Simulation summary

a free-standing (101) film of 6 cation layers cut from tetragonal (P42/nmc) ZrO2 (indexed on a 3.6 × 3.6 × 5.2 Å cell, with 2 H2O taken up on each face, doped with 2 N for O and 1 O vacancy per 45 Å² cell, dopants in the second cation layer) was studied in r2SCAN on r2SCAN+rVV10 geometries (remark: the same calculation in r2SCAN+rVV10 missed its lab check; includes a lasting rearrangement of the host), where its segregation energy from the film's middle (negative if favorable) equals -0.312 eV per N.